Si(100)-(2×1), with one OH and one H on each dimer, and every OH on the same side of the row, Ta atom (bonded to 5 Cl, and to O of the surface) of intact adsorbed TaCl5, coverage 0.85 per nm² by r²SCAN ΔSCF on r²SCAN+rVV10 geometries (remark: not checked against measurements; less sure for a transition metal in a compound) → ΔBE_initial(Ta 4f7/2) vs. Ta bonded to 5 Cl in TaCl5(g) -0.63 eV